First-principles data

A nanosheet of GeSe was studied in HSEsol, where its conduction band minimum below the vacuum level equals 3.27 eV.
BaTiO2S (P4/mmm) (at 2.5 GPa) was studied in r2SCAN+rVV10, where its calculated Eg equals 0.78 eV.